DFT results

Zr3S3Se2Te (P3m1), Ta substituting for Zr (next to 6 S), 1 in 12 | TM | density of states within about 0.4 eV of the Fermi level 0.325 states/eV per atom
tetragonal CrTiZrN3 (I4mm, tetragonal), substitutional oxygen on the nitrogen site (next to 4 Cr, 1 Ti and 1 Zr), 1 in 15 | GGA-PBEsol | density of states within about 0.4 eV of the Fermi level 0.415 states/eV per atom | spin polarisation near the Fermi level -3.02 % | net spin moment of the cell 11.14 μB | largest spin moment on one atom 2.163 μB